Calculated properties

Compound & Case & Functional & Remark & Result \\
\hline
tetragonal (P42/nmc) ZrO$_2$ doped with 6.25 at.% Ce (cation basis) & clamped to the polar phase's (001) plane at 0% biaxial strain, in its own lowest orientation, one quasi-random Zr30Ce2O64 cell & r2SCAN+rVV10 & - & effective coordination number of Ce 7.4; mean bond length of Ce 2.292 Å; effective coordination number of Zr 6.4; mean bond length of Zr 2.150 Å; effective coordination number of O 3.2; mean bond length of O 2.158 Å \\
antipolar orthorhombic Pbca HfO$_2$ with a cerium cation fraction of 6.25% & clamped to the polar phase's (001) plane at +2% biaxial strain, in its own lowest orientation, one quasi-random Hf30Ce2O64 cell & r2SCAN+rVV10 & - & effective coordination number of Ce 6.8; mean bond length of Ce 2.275 Å; effective coordination number of Hf 6.8; mean bond length of Hf 2.151 Å; effective coordination number of O 3.4; mean bond length of O 2.154 Å \\
Ce-doped m-Hf$_{0.5}$Zr$_{0.5}$O$_2$ (P21/c), 6.25 cat% Ce & clamped to the polar phase's (111) plane at 0% biaxial strain, in its own lowest orientation, one quasi-random Hf15Zr15Ce2O64 cell & r2SCAN+rVV10 & the monoclinic phase is strongly distorted & effective coordination number of Ce 6.4; mean bond length of Ce 2.263 Å; effective coordination number of Hf 6.2; mean bond length of Hf 2.114 Å; effective coordination number of Zr 6.2; mean bond length of Zr 2.133 Å \\